At the WC level, the (1 1 0) face of Au1 O1 (I4$_1$/a) (film 12.0 angstroms in thickness) shows a work function of 6.2 eV. At the r²SCAN+D3(BJ)-ATM level, the (1 0 0) face of La1 Rh1 Sn2 (Cmcm) (film 11.3 angstroms in thickness) shows a work function of 3.8 eV. At the MVS level, the (1 0 0) face of As1 P1 U1 (P4/nmm) (film 3.8 angstroms in thickness) shows a largest spin moment on one atom of 1.839 μB. According to DFT (PBEsol), Al4 Ni1 Rh2 Ru1 (P4mm) has a density of states within about 0.2 eV of the Fermi level of 0.276 states/eV per atom, a shear modulus (Hill average) of 112.1 GPa, a Young's modulus (Hill average) of 283.9 GPa, an elastic constant C11 of 326.4 GPa, an elastic constant C12 of 144.7 GPa and an elastic constant C13 of 131.7 GPa. According to r²SCAN+rVV10, the (001) surface of ScZr2Co (Pnma) (8.5 Å film) has a density of states within about 0.2 eV of the Fermi level of 1.319 states/eV per atom. At the TM level, the (0 1 0) face of In2 Mg5 Sr1 (Immm) (film 13.0 angstroms in thickness) shows a density of states within about 0.2 eV of the Fermi level of 0.502 states/eV per atom. At the HSE12s level, Cr3 Si1 Zr2 (P6$_3$/mmc) shows a density of states within about 0.4 eV of the Fermi level of 0.692 states/eV per atom. At the DFT (r2SCAN) level, neutral hydrogen at an interstitial site in Hf2 Ni1 Si2 (C2/m) (cell size N$_{atoms}$ = 30) shows a largest shift of a host atom of 0.069 Å. At the EAM (force field) level, Ta8 W1 (I4/mmm) shows a volume of 18 Å³ per atom. According to DFT (PBEsol), Cd3HgS2Se2 (R3m) has an elastic constant C33 of 88.28 GPa, an elastic constant C44 of 13.57 GPa, a Poisson's ratio (Hill average) of 0.369, a longitudinal speed of sound in a polycrystal of 3.607 km/s, a transverse speed of sound in a polycrystal of 1.643 km/s and an elastic Debye temperature of 184.8 K. At the optB88-vdW level, the (1 1 0) face of Hf1 N4 Ti1 Zr2 (P4mm) (film 11.2 angstroms in thickness) (remark: doubtful: it includes the strain energy of another functional's geometry) shows a surface energy of 1.7 J/m². At the DFT (PBEsol) level, Al3 Ru1 Sc3 Sn2 (P$\bar{6}$2m) shows a density of states within about 0.2 eV of the Fermi level of 0.339 states/eV per atom, a shear modulus (Hill average) of 57.47 GPa, a Young's modulus (Hill average) of 143.0 GPa, an elastic constant C11 of 151.8 GPa, an elastic constant C12 of 53.73 GPa and an elastic constant C13 of 66.92 GPa. At the rVV10 level, Cd2 N1 O7 Sn4 Zn2 (Cm) (pair in the middle configuration) (remark: doubtful: the reference from which the result counts may be unsound) shows an interaction energy of the pair (negative for attraction) of -0.841 eV. At the mBEEF level, Te substituting for As (site 5 of 6) in In7As6Sb (P1) (1 in 12) (remark: doubtful: it includes the strain energy of another functional's geometry) shows a substitution energy of 0.4 eV. According to DFT (r2SCAN), C1 Cr1 Mo2 N2 (P$\bar{6}$m2) has a lattice constant a of 2.836 Å, a lattice constant c of 8.185 Å, a density of 8.268 g/cm³, a mean distance to the nearest neighbour of 2.116 Å and a shortest distance between two atoms of 2.072 Å. At the DFT (LDA) level, the (1 0 0) face of Ag8 As1 (I4/mmm) (film 4.3 angstroms in thickness) (remark: doubtful: it includes the strain energy of another functional's geometry) shows a surface energy of 1.5 J/m². At the DFT (r2SCAN) level, As2 Cs1 F8 K1 (C2) shows a median energy of the optical transitions of 12.02 eV and an energy of mixing from CsAsF4 and KAsF4 in the C2 structure of 0.869 meV/atom. At the AM05 level, Cu2 Hf1 Si2 (I4/mmm) shows a density of states within about 0.4 eV of the Fermi level of 0.273 states/eV per atom. At the hybrid DFT (HSE06) level, Ta1 W5 (C2/m) shows a density of states within about 0.4 eV of the Fermi level of 0.319 states/eV per atom. According to DFT (PBEsol), Al5 Ni1 (P4/mmm) has a density of states within about 0.2 eV of the Fermi level of 0.399 states/eV per atom. At the DFT (r2SCAN) level, tin incorporated on the bismuth sublattice in Ba1 Bi1 Li1 (P6$_3$/mmc) (1-in-8 replacement) (remark: doubtful) shows a mean distance from the doped site to its 3 nearest neighbours of 2.879 Å. According to DFT (PBEsol), As2 Se1 Si1 Y4 (I$\bar{4}$m2) has a bulk modulus of 81 GPa. According to PET-OMat-S (machine-learned potential), Ta5 Ti1 (P$\bar{6}$m2) has a formation energy of 0.2 eV per atom. According to DFT (PBEsol), Cu1 Ir2 Sc3 (Cmmm) (remark: without LO-TO splitting) has a highest zone-center phonon of 277 cm⁻¹. At the DFT (PBEsol) level, Co1 Rh1 Si2 Sr1 (I$\bar{4}$m2) shows an elastic constant C33 of 106.8 GPa, an elastic constant C44 of 85.29 GPa, a Poisson's ratio (Hill average) of 0.206, a longitudinal speed of sound in a polycrystal of 5.662 km/s, a transverse speed of sound in a polycrystal of 3.447 km/s and an elastic Debye temperature of 443.8 K. At the DFT (PBEsol) level, the (010) surface of BaCaCdAsBi (Cmc21) (9.3 Å film) shows a surface energy of 0.5 J/m². At the hybrid DFT (HSE06) level, aluminum incorporated on the cadmium sublattice (site 3 of 4) in Cd4 Se1 Te4 Zn1 (Cm) (x_Al = 25%) shows a theoretical widest gap near the Fermi level of 1.372 eV and a theoretical gap between filled and empty levels of 0.000 eV. At the hybrid DFT (HSE06) level, Bi substituting for Te (site 1 of 4) in Pd3SeSTe4 (Cm) (1 in 12) shows a density of states within about 0.4 eV of the Fermi level of 0.335 states/eV per atom. At the rVV10 level, a 2D sheet of Pt3 S3 Se5 V1 (Cm) (2-layer) (remark: doubtful: the gap is so narrow that the bands may be crossed or inverted) shows a theoretical band gap of 0.1 eV. According to DFT (PBEsol), nitrogen incorporated on the sulfur sublattice (site 7 of 7) in Mg1 S7 Zn6 (R3m) (1-in-21 replacement) (remark: doubtful) has a net spin moment of the cell of 0.398 μB and a largest spin moment on one atom of 0.120 μB. At the r²SCAN+D3(BJ)-ATM level, the (0 0 1) face of Ga6 Ti5 V1 (Immm) (film 5.8 angstroms in thickness) shows a work function of 4.2 eV. According to TASK, Cd1 Pb3 Te4 (Cmmm) has a theoretical band gap of 0.3 eV.